Computed values

Ca₂HgBr₆ (C2/m) was studied in vdW-DF3-opt2, where its calculated largest energy gap near the Fermi level equals 1.738 eV and its calculated E_LUMO − E_HOMO equals 1.738 eV.